First-principles data

compound; space group; theory; result
Cs2CuAuCl6; I4/mmm; r²SCAN+SOC; calculated smallest direct gap 0.560 eV
Zr2TiGaC; Cmcm; r²SCAN+D3(BJ)-ATM; volume 16.5 Å³ per atom